Cs₂LiCdF₆ (I4/mmm) was studied in PBEsol (remark: doubtful: the average over energy may be far from the value at the Fermi level itself, and can even change the other way), where its average DOS within approximately ±0.2 eV of the Fermi level equals 0.846 states/eV per atom. Within r2SCAN, Sc₄As₃Se (Cmmm) is found to have an average DOS within approximately ±0.2 eV of the Fermi level of 0.240 states/eV per atom. Zn₃SiAl (P6₃mc) (on the lattice of Zn3GaAl) was studied in HSEsol (remark: doubtful: the k-mesh, or the interpolation on it, may be too coarse), where its average DOS within approximately ±0.2 eV of the Fermi level equals 0.333 states/eV per atom. CuAuSn (R-3m) (on the lattice of CuInSn) was studied in PBEsol+D3(BJ), where its average DOS within approximately ±0.2 eV of the Fermi level equals 0.394 states/eV per atom.